Computed values

r2SCAN+rVV10 with HSE06 band edges predicts that bismuth selenide/zirconium nitride chloride bilayer (remark: this method failed a lab check: barrier for holes) has a valence-band edge of ZrNCl above that of Bi2Se3 of -1.07 eV.

r2SCAN with HSE06 band edges gives the yttrium antimonide/InAlAs2(110) contact (remark: this method failed a lab check: a barrier's change between two contacts on one III–V crystal; this method failed a lab check: a barrier's change between two nitrides or other such compounds on Si or Ge) an electron barrier height of -0.0411 eV and a hole barrier height of 1.40 eV.

r2SCAN with HSE06 band edges predicts that ScSi on AlAs(110) (remark: this method failed a lab check: a barrier's change between two contacts on one III–V crystal; this method failed a lab check: a barrier's change between two nitrides or other such compounds on Si or Ge) has an electron barrier height of 0.766 eV and a hole barrier height of 1.23 eV.

r2SCAN+rVV10 gives cubic barium zirconate (100) deposited on hexagonal cadmium sulfide (10-10) an interfacial work of separation of 0.752 J m⁻², a shortest interfacial contact distance of 2.24 Å and an interface dipole barrier of -1.17 eV.

r2SCAN+rVV10 predicts that C2/m In2Si2O7(110) on I-4 InPS4(100) has an interfacial work of separation of 0.545 J m⁻², a shortest interfacial contact distance of 2.03 Å and an interface dipole barrier of -0.0151 eV.

r2SCAN+rVV10 predicts that hexagonal Ti3Se4(10-10) deposited on cubic ruthenium aluminide (110) has an interfacial work of separation of 1.85 J m⁻², a shortest interfacial contact distance of 2.29 Å and a Φ(Ti3Se4) − Φ(RuAl) of -1.16 eV.

r2SCAN+rVV10 gives tetragonal Nb3Si2(110) deposited on tetragonal PZT 50/50 (100) [perovskite (110)] (remark: this method failed a lab check: work of separation) an interfacial work of separation of 2.89 J m⁻².

r2SCAN+rVV10 predicts that Ge3Te2Se in No. 164 has a bulk elastic modulus of 59 GPa.

an optimally tuned hybrid (PBE-based, with a spin-orbit correction) predicts that BaY2F8 in No. 12 has a calculated direct–fundamental bandgap difference (optimally tuned hybrid functional) of 0.06 eV.

r2SCAN+rVV10 gives cubic LuRh2(111) deposited on CdI2-type palladium ditelluride (0001) an interfacial work of separation of 2.58 J m⁻², a shortest interfacial contact distance of 2.50 Å and a Φ(LuRh2) − Φ(PdTe2) of -1.03 eV.

r2SCAN+rVV10 predicts that tetragonal molybdenum disilicide (001) deposited on half-Heusler YNiSb(100) (remark: this method failed a lab check: work of separation) has an interfacial work of separation of 2.61 J m⁻².

r2SCAN+rVV10 predicts that trigonal titanium ditelluride (0001) deposited on cubic xenon(111) (remark: this method failed a lab check: work of separation) has an interfacial work of separation of 0.153 J m⁻².